Simulation summary

formula & symmetry & case & functional & result \\
\hline
CaHgZn2S4 & I-42m & - & an optimally tuned hybrid (PBE-based, with a spin-orbit correction) & calculated difference between the minimum direct gap and the fundamental gap with the optimally tuned hybrid functional 0.00 eV \\
K3AlF6 & Fm-3m & - & AFQMC on cohesion (with the RPA's size correction) & auxiliary-field QMC cohesive energy E$_{coh}$ 4.58 eV per atom; relative correlation contribution to the cohesive energy 25.9 % \\
(130)-oriented NiCuAl surface & Cmcm & NSP calculation & r2SCAN & workfunction 4.39 eV \\
BaGe$_2$P$_2$ & P4$_2$mc & - & r2SCAN & shear modulus 35 GPa; tensile modulus 86 GPa \\
Mg4Te3Se & Pm-3m & - & r2SCAN & net magnetization 0.00 μ_B/atom \\
ordered Cd$_{0.5}$Zn$_{0.5}$Se & P$\bar{4}$m2 & - & r2SCAN+rVV10 & formation energy from the elements -0.76 eV per atom \\
(106)-oriented Hf$_2$Zr$_6$Pd$_3$Ag surface & P4/mmm & - & r2SCAN & workfunction 3.90 eV \\
ordered MgSe$_{0.5}$S$_{0.5}$ & P$\bar{4}$m2 & - & DD-RSH-CAM & calculated E$_g$ (DD-RSH-CAM) 4.79 eV \\